DFT results

r2SCAN meta-GGA predicts that Au1 B2 Zr2 [Cmmm, No. 65] has a unit-cell edge length a of 3.144 Å, a unit-cell parameter b of 13.34 Å, a lattice parameter c of 3.404 Å, a mass per unit volume of 9.327 g/cc, an average nearest-neighbour interatomic distance of 2.269 Å and a shortest nearest-neighbor distance of 1.726 Å.

r2SCAN meta-GGA gives Ba_Y in hexagonal YH3O3 [P63/m, No. 176] (sublattice concentration 1/4) a unit-cell edge length a of 6.399 Å, a lattice parameter c of 3.674 Å, a doped-site bond distance d_avg, averaged over the 15 nearest neighbours of 2.796 Å and a ΔV/V (per-atom volumes) of 8.491 %.

r2SCAN meta-GGA predicts that Al2 La1 Mg1 Pt4 [R-3m, No. 166] has a unit-cell edge length a of 4.290 Å and a lattice parameter c of 26.91 Å.

r2SCAN meta-GGA gives N_O in La2 O1 S2 [Ibam, No. 72] (sublattice concentration 1/6) a unit-cell edge length a of 6.522 Å, a unit-cell parameter b of 11.68 Å, a lattice parameter c of 5.960 Å, a doped-site bond distance d_avg, averaged over the 4 nearest neighbours of 2.410 Å and a ΔV/V (per-atom volumes) of 0.468 %.

HSE06 hybrid DFT gives F4 H2 Sr1 [Fddd, No. 70] a unit-cell edge length a of 5.732 Å, a unit-cell parameter b of 10.69 Å, a lattice parameter c of 11.53 Å, a mass per unit volume of 3.116 g/cc, an average nearest-neighbour interatomic distance of 1.332 Å and a mean interatomic distance between strontium and its 8 nearest neighbouring atoms of 2.520 Å.

r2SCAN meta-GGA predicts that Al_Mo in Cr1 Mo1 O6 V2 [R3, No. 146] (sublattice concentration 1/4) (remark: not the ground state; doubtful) has a unit-cell edge length a of 5.010 Å, a lattice parameter c of 13.94 Å, a doped-site bond distance d_avg, averaged over the 6 nearest neighbours of 1.969 Å and a ΔV/V (per-atom volumes) of -1.671 %.

r2SCAN meta-GGA gives Ag2 K1 P2 Rb3 [Pm, No. 6] a unit-cell edge length a of 6.398 Å, a unit-cell parameter b of 6.066 Å and a lattice parameter c of 6.509 Å.

r2SCAN meta-GGA predicts that Cd substituting for Cu (6-fold site) in LaCu7O12 [Im-3] (1 in 14) has a unit-cell edge length a of 7.368 Å, a doped-site bond distance d_avg, averaged over the 6 nearest neighbours of 2.167 Å and a ΔV/V (per-atom volumes) of 3.272 %.

r2SCAN meta-GGA gives Ag2 Ca3 Mg1 [P4/mmm, No. 123] a unit-cell edge length a of 3.684 Å and a lattice parameter c of 12.01 Å.

r2SCAN meta-GGA predicts that Rh_Co in Co1 In1 Sc3 [P63/mmc, No. 194] (sublattice concentration 1/6) has a unit-cell edge length a of 6.916 Å, a lattice parameter c of 5.115 Å, a doped-site bond distance d_avg, averaged over the 8 nearest neighbours of 2.569 Å and a ΔV/V (per-atom volumes) of 1.243 %.

GGA-PBEsol predicts that Al1 Mn1 Ru1 Ti1 [F-43m, No. 216] has a unit-cell edge length a of 5.973 Å, a mass per unit volume of 7.195 g/cc, an average nearest-neighbour interatomic distance of 2.586 Å and a shortest nearest-neighbor distance of 2.586 Å.

r2SCAN meta-GGA predicts that Al1 C3 Ta2 Zr2 [P3m1, No. 156] has a unit-cell edge length a of 3.218 Å and a lattice parameter c of 24.79 Å.